With DD-PBE0 on HSE06 geometries, we obtain for copper on a lattice site in diamond cubic elemental silicon (space group #227) (charge -2, spin 1/2, about Cs symmetry, nucleus: Si with 1 Cu at 2.31 Å and 3 Si at 2.34 to 2.37 Å, with the most spin) (remark: the isotropic part lacks core polarization) an isotropic ²⁹Si hyperfine coupling a of -202 MHz and an axial ²⁹Si hyperfine coupling b (A∥ = a + 2b) of -24.2 MHz.